DFT results

C2H2* → CHC* + H* on CsCl-type RuSi(110), Ru/Si termination, 9.3 SiCl per nm² precoverage, 0.97 nm² cell by rev-vdW-DF2 (remark: the layer has a lower arrangement that the search missed; the surface itself rearranges; the layer rearranges into a lower form than its reference) -> C-H bond length in the transition state (breaking bond) 1.44 Å, imaginary frequency of the transition state (magnitude, rigid slab) 817 cm⁻¹, Q_ads^TS (Bader, net) -1.53 e, ZPVE correction to the forward barrier height -0.16 eV
aqueous ionization of [Hg(C2H5NO2)(OH)(H2O)]⁺ to [Hg(C2H4NO2)(OH)] and H⁺ accompanied by H2O loss, ligand, in any protonation state: glycinate by r²SCAN-D4/SMD//B3LYP-D4 with 12 explicit outer waters (remark: the same calculation in ωB97M-V/SMD missed its lab check; the method's mean absolute error on like measurements is 2.6 log units) -> −log Ka at 25 °C 1.3